Task: estimate the TPSS result for CoPd3Zr2Si4 (space group C222) (remark: doubtful: it includes the strain energy of another functional's geometry).
Answer: enthalpy of mixing ΔH_mix from the I4/mmm end members Co2ZrSi2 and Pd2ZrSi2 25.64 meV atom⁻¹